Simulation summary

r²SCAN+rVV10 gives GaPt5CsSb2 (P4/mmm) a magnetic moment of 0.00 μ_B/atom.
r²SCAN predicts that Ag2InAlTe4 (I-4) has a magnetic moment of 0.00 μ_B/atom.
r²SCAN predicts that Ce2ThO6 (I4/mmm) has a magnetic moment of 0.00 μ_B/atom.
r²SCAN+rVV10 gives AgTe3 (Im-3m) a magnetic moment of 0.00 μ_B/atom.
GGA-PBE predicts that InLa2Ge2 (P4/mbm) has a magnetic moment of 0.00 μ_B/atom.
r²SCAN predicts that AgCaP3O9 (P-1) has a magnetic moment of 0.00 μ_B/atom.
r²SCAN gives AlMgLa3S7 (P63) a magnetic moment of 0.00 μ_B/atom.
r²SCAN gives ZnPdRa (P4/nmm) a magnetic moment of 0.00 μ_B/atom.
r²SCAN predicts that Ni2TbB6 (Immm) (remark: 4f moments left out) has a magnetic moment of 0.00 μ_B/atom.
r²SCAN predicts that Al3ThLa (Cmcm) (remark: the magnetic order is undecided) has a magnetic moment of 0.07 μ_B/atom.
r²SCAN+U predicts that Cr2CuO7 (C2) (remark: the magnetic order is undecided) has a magnetic moment of 0.10 μ_B/atom.
r²SCAN predicts that AuBaSi (P63/mmc) has a magnetic moment of 0.00 μ_B/atom.
r²SCAN predicts that OsNiDySi2 (P4/nmm) (remark: 4f moments left out) has a magnetic moment of 0.00 μ_B/atom.
r²SCAN+rVV10 gives hexagonal BaBr2 a magnetic moment of 0.00 μ_B/atom.
r²SCAN gives Cs2GaF5 (I4mm) a magnetic moment of 0.00 μ_B/atom.
r²SCAN gives Rb2PbSe2O6 (R-3m) a magnetic moment of 0.00 μ_B/atom.
r²SCAN gives Sr2Pd2In (C2/c) a magnetic moment of 0.00 μ_B/atom.
r²SCAN predicts that Ag2HfS3 (Cmce) has a magnetic moment of 0.00 μ_B/atom.
r²SCAN+rVV10 gives OsRu2CeB2 (Cmmm) a magnetic moment of 0.00 μ_B/atom.
r²SCAN+rVV10 predicts that Th5N6H2 (R-3m) has a magnetic moment of 0.00 μ_B/atom.
r²SCAN predicts that MgZrIr2Sb2 (P-4m2) has a magnetic moment of 0.00 μ_B/atom.
r²SCAN gives ScIrSb (F-43m) a magnetic moment of 0.00 μ_B/atom.
r²SCAN predicts that LaIr2P2 (P4/nmm) has a magnetic moment of 0.00 μ_B/atom.
r²SCAN+rVV10 predicts that PdTlPbBi (Cmc21) has a magnetic moment of 0.00 μ_B/atom.
r²SCAN gives Ni2NdGeSi (I4mm) (remark: 4f moments left out) a magnetic moment of 0.00 μ_B/atom.
GGA-PBE predicts that L10 IrTa has a magnetic moment of 0.00 μ_B/atom.
GGA-PBEsol gives C15 LaRu2 (Fd-3m) a magnetic moment of 0.00 μ_B/atom.
r²SCAN gives BaRu3Si2 (P6/mmm) a magnetic moment of 0.00 μ_B/atom.
GGA-PBE predicts that PtBaSi3 (I4mm) has a magnetic moment of 0.00 μ_B/atom.
r²SCAN+rVV10 gives KNi2Ge2 (I4/mmm) a magnetic moment of 0.00 μ_B/atom.
r²SCAN predicts that Ga3NiCo (P3m1) has a magnetic moment of 0.00 μ_B/atom.
r²SCAN predicts that NpSb2 (Cmce) has a magnetic moment of 0.00 μ_B/atom.